Calculated properties

With DFT (r2SCAN), we obtain for monoclinic Y$_2$Ni$_6$AlTl$_3$ (C2/m, #12) a mean Al–neighbor distance (8 nearest neighbors) of 2.563 Å and a mean Tl–neighbor distance (8 nearest neighbors) of 2.735 Å.

Calculations on orthorhombic Ag$_6$Cu$_3$Al$_5$Sn (Fmm2, #42) with rVV10 yield a mean Al–neighbor distance (8 nearest neighbors) of 2.890 Å.

Calculations on Ti2Nb4Mo8AlAg (C2/m) with DFT (r2SCAN) yield a mean Al–neighbor distance (8 nearest neighbors) of 2.766 Å and a mean Ag–neighbor distance (8 nearest neighbors) of 2.794 Å.

With rVV10, we obtain for Cu3AlIn2Se6 (C2) a mean Al–neighbor distance (8 nearest neighbors) of 2.667 Å and a mean In–neighbor distance (8 nearest neighbors) of 2.803 Å.